## BaLiN₃Np (Cmcm)
r2SCAN results
magnitude of e²qQ/h at the Ba site: 103 MHz
highest ν_NQR(Ba): 51.9 MHz

## PdPtAuIn (Pmmm)
r2SCAN results
magnitude of e²qQ/h at the In site: 67.5 MHz
highest ν_NQR(In): 10.7 MHz

## MnNi₂O₆Sb (P1)
r2SCAN+U results
magnitude of e²qQ/h at the Sb site: 129 MHz
highest ν_NQR(Sb): 38.8 MHz

## Br₂Cl₄NaSb (P4₂/m)
r2SCAN+rVV10 results
magnitude of e²qQ/h at the Sb site: 45.4 MHz
highest ν_NQR(Sb): 13.6 MHz
EFG tensor eigenvalue Vzz for Br: 55.3 ×10²¹ V/m²
EFG asymmetry parameter η at the Br site: 0.09
magnitude of e²qQ/h at the Br site: 413 MHz
highest ν_NQR(Br): 207 MHz

## ThZn₂ (P6/mmm)
r2SCAN results
magnitude of e²qQ/h at the Zn site: 14.5 MHz
highest ν_NQR(Zn): 4.35 MHz

## VPdAu2 (P21/m)
r2SCAN results
magnitude of e²qQ/h at the Pd site: 53.9 MHz
highest ν_NQR(Pd): 15.1 MHz

## C17H20AlNS (P-1)
r2SCAN+rVV10 results
magnitude of e²qQ/h at the Al site: 24.0 MHz
highest ν_NQR(Al): 7.15 MHz
EFG tensor eigenvalue Vzz for S: 16.5 ×10²¹ V/m²
EFG asymmetry parameter η at the S site: 0.67
magnitude of e²qQ/h at the S site: 27.8 MHz
highest ν_NQR(S): 14.9 MHz

## AsBiTe₃ (P2₁/m)
r2SCAN+rVV10 results
magnitude of e²qQ/h at the As site: 22.9 MHz
highest ν_NQR(As): 11.4 MHz

## AlOCl (Pca21)
r2SCAN+rVV10 results
magnitude of e²qQ/h at the O site: 3.52 MHz
highest ν_NQR(O): 1.05 MHz
EFG tensor eigenvalue Vzz for Cl: 12.1 ×10²¹ V/m²
EFG asymmetry parameter η at the Cl site: 0.18
magnitude of e²qQ/h at the Cl site: 23.9 MHz
highest ν_NQR(Cl): 12.0 MHz

## NiO₄V (Imma)
r2SCAN+U results
magnitude of e²qQ/h at the V site: 4.70 MHz
highest ν_NQR(V): 1.01 MHz

## Ir2In2Ga (Immm)
r2SCAN results
magnitude of e²qQ/h at the Ga site: 84.2 MHz
highest ν_NQR(Ga): 44.0 MHz

## CaH₆KN₃ (P2₁/c)
r2SCAN results
magnitude of e²qQ/h at the Ca site: 2.41 MHz
highest ν_NQR(Ca): 0.508 MHz

## C₁₈H₃₀Cl₂O₂P₂PtS₂ (P-1)
r2SCAN+rVV10 results
magnitude of e²qQ/h at the Cl site: 41.9 MHz
highest ν_NQR(Cl): 21.0 MHz

## Au₄Ge₃La₂Mg (P-4m2)
r2SCAN results
magnitude of e²qQ/h at the Mg site: 3.97 MHz
highest ν_NQR(Mg): 1.19 MHz

## AlPt₅Sb (P4/mmm)
r2SCAN results
magnitude of e²qQ/h at the Sb site: 38.1 MHz
highest ν_NQR(Sb): 11.4 MHz

## BeBi₂Cs₄ (R-3m)
r2SCAN+rVV10 results
magnitude of e²qQ/h at the Bi site: 68.0 MHz
highest ν_NQR(Bi): 11.3 MHz

## InSScSe (R3m)
r2SCAN results
magnitude of e²qQ/h at the S site: 1.74 MHz
highest ν_NQR(S): 0.871 MHz

## CuPd₃Sr₂ (P6₃/mmc)
r2SCAN results
magnitude of e²qQ/h at the Pd site: 187 MHz
highest ν_NQR(Pd): 56.1 MHz
EFG tensor eigenvalue Vzz for Cu: -5.81 ×10²¹ V/m²
EFG asymmetry parameter η at the Cu site: 0.00
magnitude of e²qQ/h at the Cu site: 30.9 MHz
highest ν_NQR(Cu): 15.4 MHz

## Cr₂Se₆Tl₃Zr (C2/m)
r2SCAN+rVV10 results
magnitude of e²qQ/h at the Zr site: 3.38 MHz
highest ν_NQR(Zr): 0.950 MHz

## IrOSc₃ (R-3c)
r2SCAN results
magnitude of e²qQ/h at the O site: 0.174 MHz
highest ν_NQR(O): 0.052 MHz

## SrBiO2F (P21/m)
r2SCAN results
magnitude of e²qQ/h at the Bi site: 614 MHz
highest ν_NQR(Bi): 100 MHz
EFG tensor eigenvalue Vzz for F: 1.06 ×10²¹ V/m²
EFG asymmetry parameter η at the F site: 0.40

## CuMg₃₀O₃₂Sr (P4/mmm)
r2SCAN+U results
magnitude of e²qQ/h at the Cu site: 96.9 MHz
highest ν_NQR(Cu): 48.4 MHz

## GaRuZr (P-62m)
r2SCAN results
magnitude of e²qQ/h at the Ga site: 18.2 MHz
highest ν_NQR(Ga): 9.46 MHz

## Cl₂F₅Mn₂Tl₃ (I4/mmm)
r2SCAN+U+rVV10 results
magnitude of e²qQ/h at the Cl site: 7.35 MHz
highest ν_NQR(Cl): 3.68 MHz